DFT results

Al(CH3CH(CH2)CH3)3* + CoCl2* → Al(CH3CH(CH2)CH3)3Cl* + CoCl* on the Al/Co-terminated CoAl(110) surface by RPBE//rev-vdW-DF2 (remark: this method puts whole depositions too far uphill; the program warned about an electronic state) -> reaction energy at infinite separation of the adsorbed species -0.49 eV
CHNH2(ads) → CNH2(ads) + H(ads) on CoSi(100) with mixed Co/Si termination by RPBE//rev-vdW-DF2 (remark: not checked against measurements) -> reaction energy at infinite separation of the adsorbed species 0.58 eV
Si2N2O glass, reaction Si-O + HBr → Si-Br + H-O of one molecule with one Si-O bond, lowest found in a search over such bonds by PBE0-D3(BJ) on r2SCAN+rVV10 geometries (remark: the same calculation in r2SCAN+rVV10 missed its lab check on reaction energies; a learned potential made the glass; the attacked bond doesn't fully break) -> reaction energy ΔE referenced to the isolated molecule and the bare glass, negative if favorable -0.35 eV
hydrogenated amorphous silicon carbide (a-SiC:H, 42 at.% H, Si40C44H60 cell), reaction Si-H + HF → Si-F + H2 of one molecule with one Si-H bond, mean over 3 typical bonds by r2SCAN on r2SCAN+rVV10 geometries (remark: the same calculation in r2SCAN+rVV10 missed its lab check on reaction energies; the glass is a bond-switching model) -> reaction energy (relative to the gas-phase molecule and pristine glass, by-product in the gas phase, negative if exothermic) -1.30 eV
SiH* → H* + Si* step on silicon-terminated TaSi2(10-12) by optB88-vdW//rev-vdW-DF2 (remark: not checked against measurements) -> reaction energy at infinite separation of the adsorbed species -0.04 eV
(2×1) phase of H-covered Ge(001), reaction H* + H* → H2(g) (recombinative desorption; both atoms leave one Ge atom) with both atoms from the first of two neighbouring top atoms that aren't dimerised (GeH-H and SnH-H), 2.56 nm² cell by RPBE//r2SCAN+rVV10 (remark: not checked against measurements) -> E_rxn to fully separated products 0.21 eV, ΔE_r to the adsorbed product state, prior to desorption 0.69 eV
Al(CH3)3Br* dissociation to Al(CH3)3* + Br* on the (110) face of the γ phase of TiAl, Al-terminated by optB88-vdW//rev-vdW-DF2 (remark: this method puts whole depositions too far uphill) -> reaction energy at infinite separation of the adsorbed species -0.15 eV
bare W(110), reaction [CH2O]* + Mo(cht)(CO)3 → [CH2O]Mo(cht)(CO)2* + CO (Mo(cht)(CO)3 = tricarbonyl(cycloheptatriene)molybdenum) at a full inhibitor layer of trimethoxy(propyl)silane (bound by Si(nPr)(OMe)3 → SiC5H13O2* + CH2O* + ½ H2; 2.0 per nm²), 1.48 nm² cell by r2SCAN+rVV10 (remark: not checked against measurements; the separated products may be too high) -> energy of the separated products relative to the separated reactants 1.33 eV